DFT results

Within r2SCAN+rVV10, Tl2YScS4 (P2/m) is found to have a volume of 24.3 Å³/atom.
Rb3Pu3SbSe8 (R-3m) was studied in HSE06, where its computed band gap equals 0.00 eV.
Within r2SCAN, RhCo2Zr5 (I4/mcm) is found to have a mean Bader charge (Zr) of 1.19 e, a mean Bader charge (Co) of -1.73 e and a mean Bader charge (Rh) of -2.51 e.
Cu4Ni15Cr (P4/mmm) was studied in r2SCAN, where its formation energy equals 0.05 eV/atom.
TiLiNaS3 (P21/m) was studied in r2SCAN, where its nearest neighbours (Ti–S) equals 2.24 Å, its nearest neighbours (Li–S) equals 2.48 Å and its nearest neighbours (Na–S) equals 2.75 Å.
Au4Ir3RhLa8 (R-3m) was studied in r2SCAN, where its resistivity times mean free path along worst axis equals 30.1 ×10⁻¹⁶ Ω m².
AgScGeS3 (Cmcm) was studied in r2SCAN, where its elastic constant (C44) equals 11.6 GPa, its elastic constant (C55) equals 26.4 GPa and its elastic constant (C66) equals 23.7 GPa.
Within r2SCAN, VGa (P21/m) is found to have a formation energy of -0.30 eV/atom.
Fr2DyAgCl6 (Fm-3m) was studied in r2SCAN+rVV10, where its electrons per atom (filled shells, Ag 4d) equals 9.9, its band centre from the valence band top (filled shells, Ag 4d) equals -1.46 eV, its electrons per atom (filled shells, Dy 5d) equals 1.7, its electrons per atom (filled shells, Cl 3p) equals 5.6 and its band centre from the valence band top (filled shells, Cl 3p) equals -2.21 eV.
Zn2Au3Mg (P4/mmm) was studied in r2SCAN, where its nearest neighbours (Au–Zn) equals 2.73 Å and its nearest neighbours (Mg–Au) equals 2.83 Å.
Within r2SCAN, ZrHf2Sc3N6 (C2/m) is found to have a wavelength (dip in reflectance) of 480 nm and a reflectance (dip in reflectance) of 1 %.
Within r2SCAN, Hf3CuZn3 (Imm2) is found to have a states at the Fermi level of 0.78 per eV per atom.